We ran LDA on Hf3Se2 (I4/mmm) and found that its volume is 19.8 Å³/atom. When Ag3NO3Se (R3c) is calculated with MACE-MPA-0 (machine-learned potential), the volume is 15.8 Å³/atom. When Sr2AuSi (Amm2) is calculated with r²SCAN, the volume is 29.2 Å³/atom. When BaMg2O3 (Immm) is calculated with LDA, the volume is 12.7 Å³/atom.